SiO2 in the amorphous state, reaction Si-O + HBr → Si-Br + H-O of one molecule with one Si-O bond, at one 1.63 Å bond picked for a low transition state, with the attacked Si bonded to 4 O, and the leaving O to 2 Si at an angle of 122° to the bond; PBE0-D3(BJ) on r²SCAN+rVV10 geometries (remark: barely checked against measurements; a learned potential made the glass; probably about 0.2 eV too low, to judge by coupled cluster on molecules); barrier height ΔE‡ relative to the infinitely separated molecule and glass 0.69 eV; E_act with respect to the molecule's most favorable state next to the bond 1.22 eV